rev-vdW-DF2 gives the reaction H2* → 2 H* on Ni-terminated δ-Ni2Si(100) (axes b < a < c) precovered with 5.7 Cl per nm² (surface cell area 1.05 nm²) (remark: the barrier may be too high, as the path starts above the reactants' lowest state) a breaking H–H bond length in the transition state of 1.32 Å, a ν_imag of the transition state (magnitude, slab frozen) of 841 cm⁻¹, a transition-state net Bader charge of the adsorbate of -0.12 e and a ZPE correction to Ea,fwd of -0.10 eV.

rev-vdW-DF2 gives the reaction H2* → 2 H* on Al-terminated γ-TiAl(110) precovered with 4.4 N(CH3)2 per nm² (1.37 nm² cell) (remark: the saddle is mainly another motion than the bond's breaking) a breaking H–H bond length in the transition state of 0.77 Å, a ν_imag of the transition state (magnitude, slab frozen) of 380 cm⁻¹, a transition-state net Bader charge of the adsorbate of -0.11 e and a ZPE correction to Ea,fwd of 0.03 eV.

rev-vdW-DF2 predicts that H2* dissociation to 2 H* on NiSi2(111) (Si-terminated, 9.5 Cl/nm² precoverage) (surface cell area 1.15 nm²) (remark: the surface itself rearranges; DFT didn't follow the whole path) has a breaking H–H bond length in the transition state of 1.14 Å, a ν_imag of the transition state (magnitude, slab frozen) of 754 cm⁻¹, a transition-state net Bader charge of the adsorbate of -0.20 e and a ZPE correction to Ea,fwd of 0.02 eV.